{"compound": "α-cristobalite SiO2(101) with 4.9 single silanols per nm²", "system": "band of the O-H stretch of weakly hydrogen-bonded OH bonded to Hf and Si (one mode per cell) at the reacting site after the step Hf-O-H* + AlMe3 → Hf-O-AlMe2* + CH4 (earlier: HfCl4 binds at O-H and loses Cl as HCl, then H2O replaces the grafted group's Cl with OH, releasing HCl (three times)), 1.6 nm² cell", "method": "DFT (PBEsol)", "remark": "the product may have lower forms", "mean length of the stretching bonds [Å]": 1.017}